When a (110) slab of Ru$_4$WV$_5$ (space group No. 123) (slab thickness = 6.3 Å) is calculated with r2SCAN, the work function is 4.8 eV.
We ran HISS+SOC on a (11-20) slab of Ga$_3$B$_2$NP$_4$ (space group No. 160) (slab thickness = 6.9 Å) and found that its calculated VBM–CBM gap is 1.9 eV.
We ran PBEsol on Ge substituting for Al in CaAu8Al4 (space group C2/m) (1 in 8) and found that its substitution energy is 1.2 eV.
We ran PET-OMat-S (machine-learned potential) on YZn2Sn2 (space group Cmcm) (remark: without LO-TO splitting) and found that its top zone-centre optical mode is 177 cm⁻¹.
We ran PBEsol on a (100) slab of EuLiO$_2$ (space group No. 62) (slab thickness = 11.3 Å) and found that its electronic density of states near the Fermi level (within about 0.2 eV) is 1.154 states/eV per atom, its spin polarization ratio near the Fermi energy is 100 % and its maximum site-projected spin moment is 6.076 μB.
When a nickel-for-palladium substitution in Al$_5$Pd (space group No. 140) (on 1 of 8 sublattice sites) is calculated with PET-OMat-S (machine-learned potential), the substitution energy is 0.4 eV.
We ran PBEsol+DMFT on neutral chromium on the cobalt site in CoMn$_2$Cr (space group No. 123) (32 atoms per supercell) and found that its largest screened d-shell local moment in the paramagnetic phase is 2.912 μB and its largest instantaneous d-shell magnetic moment is 3.268 μB.
We ran PBEsol on CoCu7 (space group P21/m) and found that its polycrystalline P-wave velocity is 5.245 km s⁻¹, its transverse sound velocity v$_t$ of the polycrystalline aggregate is 2.563 km s⁻¹ and its elastic-constant Debye temperature T$_D$ is 383.1 K.
We ran r2SCAN on Rh substituting for Pt in PtCu3 (space group Pm-3m) (1 in 8) and found that its electronic density of states near the Fermi level (within about 0.4 eV) is 0.531 states/eV per atom.
We ran LDA on a neutral F vacancy in Rb2OsF6 (space group P-3m1) (27-atom cell, from the pure elements) (remark: doubtful: it includes the strain energy of another functional's geometry) and found that its defect formation enthalpy ΔH$_f$ is 5.5 eV.
When a (100) slab of MoHfO$_4$ (space group No. 65) (slab thickness = 6.7 Å) is calculated with HSE12, the magnetic moment is 0.3 μB/atom.
We ran PBEsol on a neutral arsenic monovacancy (6-fold site) in Pd$_6$CaAs$_4$ (space group No. 187) (33 atoms per supercell) and found that its electronic density of states near the Fermi level (within about 0.4 eV) is 0.540 states/eV per atom.
When La2PdAgGe2 (space group P-6m2) is calculated with PBEsol+SOC, the electronic density of states near the Fermi level (within about 0.4 eV) is 0.708 states/eV per atom.
We ran PBEsol on a neutral sulfur monovacancy in Ga$_2$In$_2$S$_3$Se$_3$ (space group No. 146) (40-site supercell, all Δμ = 0 relative to the elemental phases) and found that its defect formation enthalpy ΔH$_f$ is 2.3 eV.
When a (100) slab of MoTi (space group No. 59) (slab thickness = 11.1 Å) is calculated with HSE06 (remark: doubtful: it includes the strain energy of another functional's geometry), the γ$_{surf}$ is 2.5 J/m².
When CoNb$_6$Ta$_2$ (space group No. 71) is calculated with HSE06, the calculated VBM–CBM gap is 0.0 eV.
When a (001) slab of AlGa$_3$Zr$_3$ (space group No. 12) (slab thickness = 12.6 Å) is calculated with LDA (remark: doubtful: it includes the strain energy of another functional's geometry), the γ$_{surf}$ is 2.2 J/m².
When a gold-for-rhodium substitution in Rh$_3$Ti (space group No. 221) (on 1 of 24 sublattice sites) is calculated with PBEsol, the substitution energy is 0.2 eV.
We ran r2SCAN on a zinc-for-aluminum substitution in Al$_2$La$_6$NO (space group No. 225) (on 1 of 8 sublattice sites) and found that its unit cell dimension a is 10.13 angstrom, its average distance from the impurity site to the 12 nearest atoms is 3.593 angstrom and its per-atom volume change ΔV/V$_0$ is -0.136 %.
When a neutral H interstitial in Mg4HfSnO8 (space group F-43m) (28-atom cell) is calculated with HSE06, the calculated largest energy gap near the Fermi level is 3.663 eV and the calculated energy separation between the highest filled and lowest empty states is 0.000 eV.
We ran HSE06 on a neutral boron interstitial defect in Al$_7$NiTi$_4$ (space group No. 71) (36 atoms per supercell) and found that its electronic density of states near the Fermi level (within about 0.4 eV) is 0.356 states/eV per atom.
When an aluminum-for-silicon substitution (3-fold site) in CoCeSi$_2$ (space group No. 63) (on 1 of 16 sublattice sites) is calculated with HSE06 (remark: doubtful: it includes the strain energy of another functional's geometry), the substitution energy is 0.9 eV.
We ran LDA on a sheet of Ca2In2S5 (space group P-3m1) (2 layers) and found that its harmonic average of the effective mass of holes over crystal directions is 0.467 m₀.
We ran LDA on a (100) slab of GaZn$_8$Ag$_2$ (space group No. 12) (slab thickness = 20.1 Å) (remark: doubtful) and found that its electronic density of states near the Fermi level (within about 0.2 eV) is 0.282 states/eV per atom.